- aqueous cleavage of the Si-O bond of Si(OH)3-OAs(OH)2 (a cluster model of arsenic-doped oxide) by water (helped by NH3), explicit solvation by 3 further H2O, 1 mol dm⁻³ etchant, by an associative mechanism: ωB97M-V/SMD//B3LYP-D4 (remark: this method missed its lab check) relative electronic energy of the pre-reactive complex (separated reactants set to zero) -54.7 kJ/mol, ΔE_elec of TS1 (Si–O formation, H transfer) vs. separated reactants -19.2 kJ/mol, electronic energy change on forming the intermediate adduct from the isolated reactants -44.0 kJ/mol, electronic energy of TS2 (Si-O bond cleavage) relative to the separated reactants -35.3 kJ/mol, product complex (PC) electronic energy relative to infinitely separated reactants -59.2 kJ/mol
- ordered Hf₀.₅Zr₀.₅O₂ [Pc, No. 7], gallium–vacancy defect pair (Ga_Hf–Va_O), polar orthorhombic phase, Hf and Zr in alternate (001) planes, charge +2, spin 1/2, on the O site with 2 Hf and 1 Zr at a mean 2.11 Å, about C1 symmetry, nucleus: Hf with 7 O at 2.01 to 2.41 Å, 2.41 Å from the atom with the most spin: r²SCAN on HSE06 geometries Voronoi spin population of the atom -0.008 electrons
- one vanadium atom on an unsupported 1H-phase MoTe₂ monolayer with one tellurium vacancy on the upper side: RPBE on r²SCAN+rVV10 geometries (remark: the same calculation in r2SCAN+rVV10 missed its lab check) Eb at the lowest-energy site, relative to the free atom (positive = bound) 4.00 eV, most favourable site energy, adatom on the perfect sheet taken as zero -2.53 eV
- gas-phase abstraction Ru(Me-amd)2(CO)2 + CH3 → Ru(CH3NC(CH3)NCH2)(Me-amd)(CO)2 + CH4, Me-amd: N,N'-dimethylacetamidinate: transition-state theory with Eckart tunneling on PBE0-D3(BJ)//ωB97X-D3(BJ) (remark: not checked against measurements) decadic logarithm of the reaction rate constant in cm³ per molecule per second at 100 °C in the high-pressure limit -15.0, decadic logarithm of the reaction rate constant in cm³ per molecule per second at 200 °C in the high-pressure limit -14.6, decadic logarithm of the reaction rate constant in cm³ per molecule per second at 300 °C in the high-pressure limit -14.4, decadic logarithm of the reaction rate constant in cm³ per molecule per second at 400 °C in the high-pressure limit -14.2
- Nb(NH₂)₃Cl₂ + NH₃ → Nb(NH₂)₄Cl + HCl (gas-phase protonolysis): ωB97X-D3(BJ) entropy of reaction at 298 K and 1 bar -16.0 J/(mol K), ZPE contribution to the enthalpy of reaction -7.8 kJ/mol
- amorphous SiO2 with 4.1 OH per nm², band of the scissor of CH2 bonded to C and Si (one mode per cell) at the reacting site after the step O-H* + O-Si(nPr)Cl2* → (O)2Si(nPr)Cl* + HCl (earlier: Si(nPr)Cl3 binds at O-H and loses Cl as HCl), 1.5 nm² cell: r²SCAN+rVV10 (remark: such values missed their lab check in r2SCAN+rVV10; one small patch, and a learned potential made the glass; the product may have lower forms) harmonic frequency ω 1424 cm⁻¹, harmonic wavenumber after deuteration (H → D) 1049 cm⁻¹
- 2H-WS₂, vacant sulfur site, μ_tot(q = 0) = 0 μB, μ_tot(q = -1) = 1 μB: HISS (remark: such values missed their lab check) reorganization energy in charge state 0, from the optimized geometry of charge state -1 0.11 eV, HR factor, q = 0, starting at the q = -1 geometry 6.2, effective phonon frequency ħΩ for charge state 0 in the 0/-1 configuration coordinate diagram 17 meV, reorganization energy in charge state -1, from the optimized geometry of charge state 0 0.11 eV, HR factor, q = -1, starting at the q = 0 geometry 6.5, effective phonon frequency ħΩ for charge state -1 in the 0/-1 configuration coordinate diagram 17 meV
- wurtzite AlN, substitutional iron on the aluminum site, charge -1, spin 2, about Cs symmetry, nucleus: Al with 4 N at 1.86 to 1.90 Å, 3.05 Å from the atom with the most spin: r²SCAN on HSE06 geometries ²⁷Al quadrupolar coupling constant -2.12 MHz, Voronoi spin population of the atom 0.007 electrons
- β-Si₃N₄ (0001) surface with NH₂ and NH densities of 6.0 and 6.0 nm⁻², respectively, reaction N-H* + HfBr4 → N-HfBr3* + HBr (first ligand exchange), A = 1.50 nm² per surface cell: r²SCAN+rVV10 (remark: this method missed its lab check on barriers; a lower path may exist; the path ends above the lowest product, and the step's own rise may be far lower) overall reaction barrier, maximum energy rise from any state to a subsequent state, including product desorption 1.18 eV
- C on Ga's site with added H near the interface of Al2O3 on GaN(0001), 3.3 Å into the GaN from interface 1, the Ga face, (0001), of GaN against Al2O3: HSE (remark: one site in one model; the passivant doesn't stay bonded at the defect; not checked against measurements) E_bind(H) w.r.t. H_i 5.1 Å into GaN, positive if bound, EF = E_midgap of GaN 1.80 eV
- threefold-coordinated As atom (two Ga neighbors, one Al neighbor, one dangling bond) near the Al₂O₃/As-terminated GaAs(001) interface, 1.0 Å into the GaAs from interface 2, the lower As-terminated (001) face of GaAs against Al2O3, total charge +1, reaction: among the atoms of As-H, a step that breaks As-H and forms As-H and As-As: HISS (remark: one path at one site in one model; the atom ends bonded to another, not bare; not checked against measurements) energy of reaction (final minus initial state) -0.42 eV
- 1L-Ga₂Se₃ (α-In₂Se₃ type), in a form with both metals fourfold, on its own relaxed lattice: GGA-PBEsol (remark: not checked against measurements) energy measured from that of the polar configuration 73.51 meV per 5-atom cell
- Mo₂C [Pbcn, No. 60], decohesion between adjacent (001) planes, ζ-Fe₂N structure, a < c < b, split atomic plane distributed over both halves, C outermost on each face: PBEsol on rescaled r²SCAN geometries (remark: not checked against measurements) work of cleavage into two relaxed (1×1) surfaces 7.15 J/m^2
- Sn_Mo in MoSi₂(110) (tetragonal, Mo/Si termination, site depth 4.6 Å): rev-vdW-DF2 z(Sn) − z(top atoms of clean surface) -4.25 Å, Sn offset from the lattice site 0.31 Å, shortest Sn–Si distance 2.73 Å, shortest Sn–Mo distance 3.01 Å, QTAIM charge of Sn 0.34 e, maximum displacement of the host atoms 0.39 Å
- one He atom on free-standing monolayer 1H-MoS2 with O in place of one S of the upper face, at the transition state for passing through: r²SCAN+rVV10 z coordinate above the sheet's mid-plane -0.55 Å, in-plane radial distance r from the defect center 1.70 Å, partial charge on He (Bader) -0.09 e, shortest guest–sheet He–Mo distance 1.80 Å, pore expansion (mean in-plane displacement of the nearest atoms away from the guest) 0.14 Å, maximum displacement d_max of any atom in the sheet 0.22 Å
- individual Ti adatom at the Pd(111) B-step with triangular microfacets: transition-state theory on PBEsol (remark: the same calculation in r2SCAN+rVV10 missed its lab check on barriers; the adatom is metastable, as it's lower once it enters or rearranges the surface; the program warned about an electronic state; the prefactor is assumed, and may be tenfold off) rate constant k(25 °C) per path for descent of the step by the exchange mechanism 1.6e+10 s⁻¹, rate constant k(100 °C) per path for descent of the step by the exchange mechanism 4.8e+10 s⁻¹, rate constant k(250 °C) per path for descent of the step by the exchange mechanism 1.7e+11 s⁻¹